Simulation summary

rev-vdW-DF2 predicts that N2H4 adsorbed on Ir(211) precovered with 12.8 F per nm² (1.09 nm² cell) (remark: the layer rearranges into a higher form than its reference, and a lower one may exist) has a net QTAIM charge on the adsorbate of 0.59 e, a Δφ on adsorption of -0.40 eV and a largest harmonic frequency of the adsorbed species of 3289 cm⁻¹.
rev-vdW-DF2 predicts that SiH2I adsorbed on Si-terminated tetragonal MoSi2(112) precovered with 14.5 F per nm² (1.24 nm² cell) (remark: the surface itself rearranges; the layer rearranges into a higher form than its reference, and a lower one may exist; the layer has a lower arrangement that the search missed; may include a further rebuilding of the surface) has a net QTAIM charge on the adsorbate of 0.24 e, a Δφ on adsorption of -0.60 eV and a largest harmonic frequency of the adsorbed species of 2193 cm⁻¹.
r2SCAN+rVV10 predicts that α-cristobalite SiO₂(101) with 4.9 Si-H per nm² and adsorbed CH₄ (molecular adsorbate, areal density 0.61 nm⁻²) has a net atoms-in-molecules (Bader) charge on the adsorbate of 0.00 e and a vacuum level shift upon adsorption of -0.01 eV.
rev-vdW-DF2 predicts that CH2CHCH adsorbed on Al-terminated Ni2Al3(10-11) has a net QTAIM charge on the adsorbate of -1.58 e, a work function change upon adsorption at one adsorbate per 1.21 nm² of -0.06 eV and a largest harmonic frequency of the adsorbed species of 3005 cm⁻¹.
rev-vdW-DF2 gives CH₃O/Ru(0001) (methylcyclopentadienyl precoverage 1.9 nm⁻²) (lateral cell area: 1.59 nm²) a net QTAIM charge on the adsorbate of -0.53 e, a Δφ on adsorption of -0.14 eV and a largest harmonic frequency of the adsorbed species of 2964 cm⁻¹.
r2SCAN+rVV10 gives NO on the Ge(100)-(2×1):Cl surface, one Cl on every dimer atom (molecular adsorbate, areal density 0.78 nm⁻²) (remark: at best metastable, as a reacted form is lower in r2SCAN+rVV10) a net atoms-in-molecules (Bader) charge on the adsorbate of -0.08 e, a vacuum level shift upon adsorption of -0.03 eV and an absolute Hirshfeld spin moment of the adsorbate of 0.91 μB.
rev-vdW-DF2 predicts that an atomic H adsorbate on the Al termination of Al₃Ti(110) after preadsorption of Cl to an areal density of 11.4 atoms/nm² (lateral cell area: 1.4 nm²) (remark: the surface itself rearranges; the layer rearranges into a lower form than its reference; an adsorbed state may be short-lived; the layer has a lower arrangement that the search missed; may include a further rebuilding of the surface) has a net QTAIM charge on the adsorbate of -0.87 e, a Δφ on adsorption of 0.00 eV and a largest harmonic frequency of the adsorbed species of 1312 cm⁻¹.
r2SCAN+rVV10 predicts that ZrCl₄ on clean ZrN(100) (molecular adsorbate, areal density 0.73 nm⁻²) has a net atoms-in-molecules (Bader) charge on the adsorbate of -1.11 e and a ΔΦ of 0.97 eV.
rev-vdW-DF2 gives SiHI₂ adsorbed on Si-terminated Mo₃Si(110) precovered with 7.4 Br per nm² (lateral cell area: 1.35 nm²) (remark: the layer rearranges into a higher form than its reference, and a lower one may exist; an adsorbed state may be short-lived) a net QTAIM charge on the adsorbate of -0.13 e, a Δφ on adsorption of 0.05 eV and a largest harmonic frequency of the adsorbed species of 2110 cm⁻¹.
rev-vdW-DF2 gives a SiH₂Cl surface species on the mixed Co–Si termination of CoSi(100) with cyclopentadienyl (Cp) preadsorbed at an areal density of 1.9 nm⁻² (lateral cell area: 1.56 nm²) a net QTAIM charge on the adsorbate of -0.07 e, a Δφ on adsorption of 0.13 eV and a largest harmonic frequency of the adsorbed species of 2080 cm⁻¹.
rev-vdW-DF2 gives Hf(cyclo[C(CH2)CHCHCHCH]) adsorbed on Hf/N-terminated HfN(100) a net QTAIM charge on the adsorbate of -0.01 e, a work function change upon adsorption at one adsorbate per 1.03 nm² of 0.63 eV and a largest harmonic frequency of the adsorbed species of 3148 cm⁻¹.
rev-vdW-DF2 gives atomic I adsorbed on Si-terminated C54-TiSi2(111) precovered with 10.3 Cl per nm² (lateral cell area: 1.36 nm²) (remark: the surface itself rearranges; the layer rearranges into a higher form than its reference, and a lower one may exist; an adsorbed state may be short-lived; the layer has a lower arrangement that the search missed; may include a further rebuilding of the surface) a net QTAIM charge on the adsorbate of -0.35 e, a Δφ on adsorption of 0.02 eV and a largest harmonic frequency of the adsorbed species of 135 cm⁻¹.
rev-vdW-DF2 predicts that CHCHCHCHCHCCHCH adsorbed on Al/Cu-terminated η2-CuAl(001) (axes b < c < a) has a net QTAIM charge on the adsorbate of -3.09 e, a work function change upon adsorption at one adsorbate per 1.23 nm² of 0.10 eV and a largest harmonic frequency of the adsorbed species of 3036 cm⁻¹.
rev-vdW-DF2 gives RhCl(CO)2 adsorbed on Rh(211) precovered with 11.2 H per nm² (1.07 nm² cell) a net QTAIM charge on the adsorbate of -0.35 e, a Δφ on adsorption of 0.35 eV and a largest harmonic frequency of the adsorbed species of 2006 cm⁻¹.
rev-vdW-DF2 gives Al(CH3CH(CH2)CH3)(EtCp) adsorbed on Al/Ru-terminated RuAl(110) (remark: an adsorbate's ring lies on the surface, and has nearly left its metal; some starts fell apart, so it may be short-lived) a net QTAIM charge on the adsorbate of 0.05 e, a work function change upon adsorption at one adsorbate per 1.77 nm² of -0.50 eV and a largest harmonic frequency of the adsorbed species of 3076 cm⁻¹.
r2SCAN+rVV10 predicts that H2 adsorbed on bare GaAs(110) (coverage 0.74 per nm², intact) has a net atoms-in-molecules (Bader) charge on the adsorbate of -0.01 e and a vacuum level shift upon adsorption of -0.05 eV.